Hf5BN4 [I4/m], O substituting for N, 1 in 12
functional: r2SCAN meta-GGA
DOS within ~0.4 eV of E_F: 0.242 states/eV per atom

MgC2 [P42/mnm], (110)-oriented surface, thickness t = 13.9 Å
functional: DFT-LDA
calculated smallest valence-to-conduction band gap at the same k-point: 2.202 eV

ScHf2Zn9, (100)-oriented slab, slab thickness of about 8 Å, surface indexed in the ordered cell
functional: HISS
DOS within ~0.2 eV of E_F: 0.416 states/eV per atom

RuCo3Cu [R3m]
functional: DFT (PBEsol)
mean atomic volume: 11.4 A^3/atom

TiMoCu [P4/nmm], (100) surface, 6.2 Å film
functional: HSE06 hybrid DFT
calculated energy gap: 0.00 eV

V4MoPt5 [P4/mmm]
functional: DFT (PBEsol)
DOS within ~0.4 eV of E_F: 0.811 states/eV per atom

Ti2PtSi2 [P4/mbm]
functional: WC
DOS within ~0.2 eV of E_F: 0.616 states/eV per atom

KSnFI2 [P21/m], Br substituting for I (5-fold site), 1 in 12
functional: rVV10
substitutional energy: -0.33 eV

MgSc2B6 [P6/mmm], (10-10)-oriented surface, thickness t = 14.0 Å
functional: r2SCAN meta-GGA
surface formation energy: 2.94 J/m²

CaPtAl4 [Cmcm], (110) surface, 12.1 Å film
functional: DFT (PBEsol)
DOS within ~0.2 eV of E_F: 0.388 states/eV per atom

ZrTaS2Te2 [P3m1], neutral tantalum-on-zirconium antisite defect, 24-atom supercell
functional: r²SCAN+D3(BJ)
mean radial displacement of the defect's first coordination shell (positive outward): -0.106 angstrom
maximum host-atom displacement: 0.109 angstrom

Zr5Sb3Se [P63/mcm], N substituting for Se, 1 in 4
functional: SOGGA
DOS within ~0.4 eV of E_F: 0.536 states/eV per atom

Ti2Se3 [R-3c], (10-11)-oriented surface, thickness t = 7.8 Å
functional: HSE06 hybrid DFT
calculated smallest valence-to-conduction band gap at the same k-point: 0.635 eV

MgCdSc3Ag [I4/mmm]
functional: HSE06 hybrid DFT
calculated energy gap: 0.00 eV

ScPdGa, (001)-oriented slab, ~8 Å thick, outermost Ga replaced by Al
functional: optPBE-vdW
work function φ: 4.39 eV

MgLaCoAl2 [P4/mmm], platinum-on-cobalt substitution, 1 out of 8
functional: BEEF-vdW
DOS within ~0.4 eV of E_F: 0.471 states/eV per atom